DFT results

According to DFT-PBEsol, Be2Zn3S3Se2 in R3m (remark: without LO-TO splitting) has a highest zone-center phonon frequency of 599 cm-1.
At the PET-OMAD-S (machine-learned potential) level, the W-Ti-Pd compound WTiPd4 in P4/mmm (remark: without LO-TO splitting) shows a highest zone-center phonon frequency of 273 cm-1.
At the PET-OMat-S+D3(BJ) (machine-learned potential) level, Mg2HgZn2Se5 in R3m (remark: without LO-TO splitting) shows a highest zone-center phonon frequency of 328 cm-1.
At the DFT-HSE06 level, ScZrV2Sb2 (scandium zirconium vanadium antimonide) in I4mm (remark: without LO-TO splitting) shows a highest zone-center phonon frequency of 292 cm-1.
At the rVV10 level, SiSSe in C2/m (at 4 GPa) (remark: without LO-TO splitting) shows a highest zone-center phonon frequency of 555 cm-1.
At the DFT-PBEsol level, the Fe-Ni compound FeNi5 in P-62m (remark: without LO-TO splitting) shows a highest zone-center phonon frequency of 309 cm-1.
According to PET-OMat-S (machine-learned potential), AlZnPSe in R3m (remark: without LO-TO splitting) has a highest zone-center phonon frequency of 420 cm-1.
At the Stillinger-Weber (force field) level, Hg2Cd4Se2TeS3 in C2 (at 6 GPa) (remark: without LO-TO splitting) shows a highest zone-center phonon frequency of 386 cm-1.